Simulation summary

## KW2O4 (space group Fd-3m, no. 227), 3 GPa
DFT-PBEsol results
length of lattice vector a: 9.138 Å
ρ_calc: 8.197 g/cm^3
avg. NN distance rNN: 2.115 Å

## W5Mo (space group Cmmm)
DFT (r2SCAN) results
length of lattice vector a: 3.169 Å
cell parameter along the b axis: 4.487 Å
length of lattice vector c: 13.44 Å
ρ_calc: 17.64 g/cm^3
avg. NN distance rNN: 2.743 Å

## TiVO4 (space group Pmmm), -0.5% biaxial strain in the (001) plane
DFT-PBE results
length of lattice vector a: 2.895 Å
cell parameter along the b axis: 6.501 Å
length of lattice vector c: 6.555 Å
ρ_calc: 4.382 g/cm^3
avg. NN distance rNN: 1.935 Å
shortest Ti nearest-neighbour distance: 1.929 Å

## In2O (space group Pn-3m), at 2 GPa
DFT (r2SCAN) results
length of lattice vector a: 4.983 Å
ρ_calc: 6.592 g/cm^3
avg. NN distance rNN: 2.158 Å
average distance from the In site to its 2 nearest neighbors: 2.158 Å
lab value: In2O (phase not stated) at ambient pressure: density 6.99 g/cm³

## Hf4ZrN5 (space group R-3m, no. 166), 6 GPa
DFT-PBEsol results
length of lattice vector a: 3.163 Å
length of lattice vector c: 38.76 Å
ρ_calc: 12.99 g/cm^3
avg. NN distance rNN: 2.226 Å

## TaNb3As2P2 (space group Cm, no. 8), biaxial ε∥ = +0.75%, (010) plane
DFT-PBEsol results
length of lattice vector a: 12.03 Å
cell parameter along the b axis: 3.352 Å
length of lattice vector c: 6.806 Å
ρ_calc: 8.476 g/cm^3
avg. NN distance rNN: 2.551 Å
shortest Nb nearest-neighbour distance: 2.531 Å

## TiCrN2 (space group P3m1, no. 156), ε_[0001] = -1.5%, uniaxial
DFT-PBE results
length of lattice vector a: 3.240 Å
length of lattice vector c: 5.034 Å
ρ_calc: 4.641 g/cm^3
avg. NN distance rNN: 1.947 Å
shortest Ti nearest-neighbour distance: 1.973 Å
first-shell Ti bond distance (max.): 1.976 Å

## ScLuO3 (space group P3m1, no. 156)
DFT-PBE results
length of lattice vector a: 3.484 Å
length of lattice vector c: 5.715 Å
ρ_calc: 7.404 g/cm^3
avg. NN distance rNN: 2.159 Å
shortest Sc nearest-neighbour distance: 2.058 Å
first-shell Sc bond distance (max.): 2.128 Å